Formula  Symmetry  Functional  Remark  Alloy formation enthalpy from the Fm-3m parent compounds Ba2ScAsO6 and Ba2ScAsS6 [meV/atom]
As1 Ba2 O3 S3 Sc1  Fmm2  SevenNet-0 (machine-learned potential)  doubtful: the cell and its end members may not have kept one structure  125.1